DFT results

crystal	space group	method	result
DyKP₄O₁₂	C2/c, #15	r²SCAN shifted to the HSE06 gap	real part of the refractive index for E ∥ b at 589 nm 1.61; n(589 nm) at 7° from the a axis 1.61; refractive index at 589 nm nearly normal to the ab plane 1.64
Cd₂HgS₃	Cc, #9	r²SCAN+rVV10 shifted to the HSE06 gap	real part of the refractive index for E ∥ b at 589 nm 2.65; n(589 nm) at 6° from the a axis 2.65; refractive index at 589 nm nearly normal to the ab plane 2.66
Ca(BC4N4)2·3H2O	P-1	r²SCAN+rVV10 shifted to the HSE06 gap	n(589 nm) at 40° from the a axis 1.55; index of refraction at 589 nm for light polarized 39° from the c-axis 1.58; refractive index at 589 nm nearly normal to the ac plane 1.58
MgPo(BO3)2	R-3	r²SCAN shifted to the HSE06 gap	index of refraction at 589 nm for light polarized perpendicular to the c-axis 2.09; index of refraction along c at a wavelength of 589 nm 1.98
PdGdNaO₃	C2/m, #12	r²SCAN shifted to the HSE06 gap	index of refraction at 589 nm for light polarized 6° from the c-axis 2.15; n(589 nm) nearly ⊥ bc 2.35; real part of the refractive index for E ∥ b at 589 nm 2.62
OsCl₃F	Pmma, #51	r²SCAN+rVV10 shifted to the HSE06 gap	refractive index n along [100] at λ = 589 nm 2.20; real part of the refractive index for E ∥ b at 589 nm 2.48; index of refraction along c at a wavelength of 589 nm 2.43
Ba2Cu2Cm2Ti2O11	P4/mmm	r²SCAN shifted to the HSE06 gap	index of refraction at 589 nm for light polarized perpendicular to the c-axis 2.54; index of refraction along c at a wavelength of 589 nm 2.20
BiAg₃S₃	R3c, #161	r²SCAN shifted to the HSE06 gap	index of refraction at 589 nm for light polarized perpendicular to the c-axis 3.28; index of refraction along c at a wavelength of 589 nm 3.18
Rh₂TaLaSb₂	Pmn2₁, #31	r²SCAN shifted to the HSE06 gap	refractive index n along [100] at λ = 589 nm 4.61; real part of the refractive index for E ∥ b at 589 nm 5.00; index of refraction along c at a wavelength of 589 nm 4.89
ScAsO₃	R3m, #160	r²SCAN shifted to the HSE06 gap	index of refraction at 589 nm for light polarized perpendicular to the c-axis 1.99; index of refraction along c at a wavelength of 589 nm 1.89
CaO₃	Aea2, #41	r²SCAN shifted to the HSE06 gap	refractive index n along [100] at λ = 589 nm 1.72; real part of the refractive index for E ∥ b at 589 nm 1.77; index of refraction along c at a wavelength of 589 nm 1.70
Pb₂SrCs₃Cl₉	P-3m1, #164	r²SCAN+rVV10 shifted to the HSE06 gap	index of refraction at 589 nm for light polarized perpendicular to the c-axis 1.83; index of refraction along c at a wavelength of 589 nm 1.82
RbHg2F5	Cmcm	r²SCAN shifted to the HSE06 gap	refractive index n along [100] at λ = 589 nm 1.60; real part of the refractive index for E ∥ b at 589 nm 1.63; index of refraction along c at a wavelength of 589 nm 1.65
Na3Eu2(BO3)3	Amm2	r²SCAN shifted to the HSE06 gap	refractive index n along [100] at λ = 589 nm 1.90; real part of the refractive index for E ∥ b at 589 nm 1.74; index of refraction along c at a wavelength of 589 nm 1.77
PbBaBr₄	P4/mmm, #123	r²SCAN+rVV10 shifted to the HSE06 gap	index of refraction at 589 nm for light polarized perpendicular to the c-axis 2.11; index of refraction along c at a wavelength of 589 nm 2.09
SnCdNaKS₄	I-4, #82	r²SCAN+rVV10 shifted to the HSE06 gap	index of refraction at 589 nm for light polarized perpendicular to the c-axis 2.28; index of refraction along c at a wavelength of 589 nm 2.16